| Crystal | System | Method | Remark | Energy gained by binding H, relative to interstitial H 2.7 Å into a-SiO2, for E_F at the Si valence-band edge [eV] | Binding energy of H referenced to interstitial H (2.7 Å into the amorphous SiO2), Fermi energy at mid-gap of Si, positive = bound [eV] | Energy gained by binding H, relative to interstitial H 2.7 Å into a-SiO2, for E_F at the Si conduction-band edge [eV] |
|---|---|---|---|---|---|---|
| an O vacancy with added H near the interface of HfO2/SiO2 on Si(001) (model 2) | 2.6 Å into the amorphous SiO2 from interface 1, the upper (001) face of Si against SiO2 | HSE | one site in one model; not checked against measurements | 0.05 | 0.28 | 0.25 |